DFT results

Crystal	Symmetry	Theory	Result	experimental value
Y3Cu3Sb4	I-43d	r2SCAN+rVV10	density 7.26 g/cm³; energy above competing phases 1 meV/atom; cohesive energy 4.51 eV/atom	-
GaBS3	Cc	DFT-r2SCAN	density 3.33 g/cm³; energy above competing phases 85 meV/atom; cohesive energy 4.15 eV/atom	-
hafnium germanate (HfGeO4)	I41/amd	DFT-PBE	density 7.30 g/cm³; cohesive energy 6.31 eV/atom	-
Cr3Co3GaAs2	P-62m	DFT-PBE	density 7.80 g/cm³; energy above competing phases 58 meV/atom; cohesive energy 4.13 eV/atom; states at Fermi level 0.62 per eV per atom	-
Cs2CaZr2F12	R-3m	DFT-r2SCAN	density 3.55 g/cm³; cohesive energy 5.37 eV/atom	-
Na2Ba2Ir2O9	C2/c	DFT-r2SCAN	density 7.06 g/cm³; energy above competing phases 15 meV/atom; cohesive energy 4.76 eV/atom	-
Cs2NaLaSb2	Ibam	DFT-r2SCAN	density 4.11 g/cm³; cohesive energy 2.79 eV/atom	-
BaPt2	Fd-3m	DFT-r2SCAN	density 13.74 g/cm³; energy above competing phases -44 meV/atom; cohesive energy 5.33 eV/atom; states at Fermi level 0.46 per eV per atom	-
SrZn2N2	P-3m1	r2SCAN+rVV10	density 6.17 g/cm³; energy above competing phases -42 meV/atom; cohesive energy 3.47 eV/atom	-
NaRhGeO4	Pmmn	DFT-r2SCAN	density 5.11 g/cm³; cohesive energy 4.68 eV/atom	-
Fe4Co2IrPd	P4/mmm	DFT-r2SCAN	density 10.45 g/cm³; cohesive energy 5.03 eV/atom; states at Fermi level 0.867 per eV per atom	-
α-gallium oxide	-	DFT-PBE	density 6.19 g/cm³; energy above competing phases 30 meV/atom; cohesive energy 4.72 eV/atom	density 6.44 g/cm³ (α, X-ray density); Ga2O3 (C2/m): cohesive energy 4.94 eV per atom (heats of formation)
YFe4Si2	Pnnm	DFT-r2SCAN	density 6.14 g/cm³; energy above competing phases 22 meV/atom; cohesive energy 4.98 eV/atom; states at Fermi level 0.42 per eV per atom	-
SrBe2(PO4)2	P-3	DFT-r2SCAN	density 3.24 g/cm³; energy above competing phases 140 meV/atom; cohesive energy 5.78 eV/atom	SrBe2(PO4)2 (strontiohurlbutite, P21/c): density 3.244 g/cm³ (calculated from X-ray cell, X-ray diffraction)
L21 Ru2FeSi	-	r2SCAN+rVV10	density 9.45 g/cm³; energy above competing phases -125 meV/atom; cohesive energy 6.24 eV/atom; states at Fermi level 0.51 per eV per atom	-
Cs4Cu3O4	I4/mmm	r2SCAN+rVV10	density 4.93 g/cm³; energy above competing phases 228 meV/atom; cohesive energy 3.37 eV/atom	-
Lu4In2O	I4/mmm	DFT-r2SCAN	density 9.67 g/cm³; cohesive energy 4.77 eV/atom; states at Fermi level 0.13 per eV per atom	-
As2NH3I4	P1	r2SCAN+D4	density 3.96 g/cm³; energy above competing phases 72 meV/atom	-
RuBrCl7	P-1	r2SCAN+rVV10	density 2.96 g/cm³; energy above competing phases 33 meV/atom; cohesive energy 2.42 eV/atom	-
SrZnPF	P4/nmm	DFT-r2SCAN	density 4.64 g/cm³; energy above competing phases -8 meV/atom; cohesive energy 4.00 eV/atom	-
CsAs3F10	Pm	DFT-r2SCAN	density 3.31 g/cm³; energy above competing phases 30 meV/atom; cohesive energy 3.68 eV/atom	-
BaAlF5	P21	DFT-r2SCAN	density 4.64 g/cm³; energy above competing phases -2 meV/atom; cohesive energy 5.50 eV/atom	BaAlF5 (α, orthorhombic, P212121): density 4.53 g/cm³ (powder)
Mg2ZnMn3O8	C2/m	DFT-r2SCAN	density 4.56 g/cm³; cohesive energy 4.92 eV/atom	-
magnesium thioaluminate (MgAl2S4)	P-3m1	DFT-r2SCAN	density 2.32 g/cm³; energy above competing phases 27 meV/atom; cohesive energy 4.33 eV/atom	-